DFT results

HfPt8 (I4/mmm), (301) surface / BEEF-vdW, on RPBE's structures / E_ads(H) from BEEF-vdW: -0.31 eV / E_ads(S) from BEEF-vdW: -1.74 eV / ΔE_H* − ΔE_S* from BEEF-vdW: 1.43 eV
Sc3Co4P4 (Immm) / DFT (r2SCAN) / magnetic moment per atom: 0.00 μB/atom
cubic N2H8TeBr6 / HSE06+D3 / theoretical minimum direct band gap: 2.71 eV / theoretical SOC-corrected band gap: 2.25 eV / crystal density: 3.61 g cm⁻³ / decomposition energy ΔE_d (compound minus competing phases): -6 meV per atom
Hf6CO (P-31c) / DFT (r2SCAN) / E_form: -1.01 eV/atom
BaPdAs (barium palladium arsenide) (P-6m2) / DFT (r2SCAN) / crystal density: 6.73 g cm⁻³ / decomposition energy ΔE_d (compound minus competing phases): -43 meV per atom / E_coh per atom: 4.07 eV/atom / DOS at E_F: 0.48 per eV per atom
Sc2Ni2In (Cmmm) / DFT (r2SCAN) / B_0: 99 GPa
LiAsF6 (R-3) / r2SCAN+rVV10 / magnetic moment per atom: 0.00 μB/atom
ScCuPb (P63mc), (0001) surface / DFT (r2SCAN) / E_surf: 1.31 J m-2